Computed values

[DFT-PBE] TaRu2Ag in Fm-3m: elastic modulus C44 = 126.7 GPa, νH = 0.374
[DFT-PBEsol] Au2S in Pn-3m, at 3 GPa: lowest optical phonon frequency at Γ (imaginary shown as negative) = 11.05 cm^-1
[DFT-r2SCAN] LuTaO4 in Pc: relative total energy (P2/c phase taken as zero) = 34.12 meV per atom
[DFT-PBE] MgCdHg2Te4 in Pmm2, No. 25: cell volume per atom = 36.1 A^3/atom
[DFT-HSE06] half-Heusler YNiBi, -1.5% equibiaxial strain in (001): calculated minimum direct band gap = 1.602 eV
[MACE-MPA-0 (machine-learned potential)] Pd3Ir3GeSi2 in P-6, No. 174: lowest optical phonon frequency at Γ (imaginary shown as negative) = 69.72 cm^-1
[DFT-PBEsol] KGdSn2O6 in P4/mmm, No. 123: cell volume per atom = 13.1 A^3/atom
[DFT-r2SCAN] YLu2AlN4 in R3m, No. 160: directional harmonic mean hole mass ⟨1/mh*⟩⁻¹ = 0.393 m₀